Calculations on the (1 0 0) surface of Zn₅NiTi₂ [I4/mmm] (t_film = 9.6 Å) with r2SCAN meta-GGA yield a density of states within about 0.2 eV of the Fermi energy of 0.475 states/eV per atom, a spin polarisation in the vicinity of the Fermi level of 7.63 % and a maximum atom-resolved spin moment of 1.235 μ_B.

With rev-vdW-DF2, we obtain for a 2D sheet of SnTi₂NbS₈ [C2] (1 layer thick) a density of states within about 0.2 eV of the Fermi energy of 0.352 states/eV per atom.

With r2SCAN meta-GGA, we obtain for the (101̄0) surface of Sn₂Sc₆Si [P6̄2m] (t_film = 6.6 Å) a density of states within about 0.2 eV of the Fermi energy of 1.442 states/eV per atom.

Calculations on the (1 0 0) surface of NbZr₂ [P4/nmm] (t_film = 8.3 Å) with r2SCAN+SOC yield a density of states within about 0.2 eV of the Fermi energy of 1.313 states/eV per atom.

Calculations on the (1 0 0) surface of FeInCu₂Se₄ [I4̄2m] (t_film = 8.5 Å) with DFT (PBEsol) yield a density of states within about 0.2 eV of the Fermi energy of 0.554 states/eV per atom, a spin polarisation in the vicinity of the Fermi level of 7.15 % and a maximum atom-resolved spin moment of 3.116 μ_B.

Calculations on the (0 0 1) surface of Au₂PdMg₈ [Immm] (t_film = 18.7 Å) with v2-sregTM yield a density of states within about 0.2 eV of the Fermi energy of 0.397 states/eV per atom.

Calculations on Ga₃InAsSb₃ [Cm] with DFT (PBEsol) yield a density of states within about 0.2 eV of the Fermi energy of 0.386 states/eV per atom.

Calculations on Ga₃RhCa [I4mm] with r2SCAN meta-GGA yield a density of states within about 0.2 eV of the Fermi energy of 0.479 states/eV per atom.

With BEEF-vdW, we obtain for the (112̄0) surface of GaHf₄GeC₂ [P6̄m2] (t_film = 8.2 Å) a density of states within about 0.2 eV of the Fermi energy of 0.620 states/eV per atom.

With HSE06 hybrid DFT, we obtain for a thin (100)-oriented layer of Co₂ZrP₂ (slab thickness of about 7 Å, surface indexed in the ordered cell) a density of states within about 0.2 eV of the Fermi energy of 0.299 states/eV per atom, a spin polarisation in the vicinity of the Fermi level of -6.47 % and a maximum atom-resolved spin moment of 1.286 μ_B.

Calculations on the (0 0 1) surface of VAgSrTe₃ [P2₁/m] (t_film = 9.4 Å) with mBEEF yield a density of states within about 0.2 eV of the Fermi energy of 0.470 states/eV per atom, a spin polarisation in the vicinity of the Fermi level of 98.91 % and a maximum atom-resolved spin moment of 2.346 μ_B.

With r2SCAN meta-GGA, we obtain for a thin (110)-oriented layer of InSb (thickness ≈ 8 Å, P substituted for the outermost Sb) a density of states within about 0.2 eV of the Fermi energy of 1.050 states/eV per atom.

Calculations on the (0 0 1) surface of Ga₄Ir₂Sc₃ [C2/m] (t_film = 13.9 Å) with HSE06 hybrid DFT yield a density of states within about 0.2 eV of the Fermi energy of 0.419 states/eV per atom.

Calculations on Sn₂TaS₄Se₂ [C2/m] with r2SCAN+D3(BJ) yield a density of states within about 0.2 eV of the Fermi energy of 0.197 states/eV per atom.

Calculations on the (1 0 0) surface of ZnCoRhTa [I4̄m2] (t_film = 6.0 Å) with DFT (PBEsol) yield a density of states within about 0.2 eV of the Fermi energy of 0.979 states/eV per atom.

Calculations on the (110) surface of MgIr4 [I4/m] (4.3 Å film) with DFT (PBEsol) yield a density of states within about 0.2 eV of the Fermi energy of 1.058 states/eV per atom.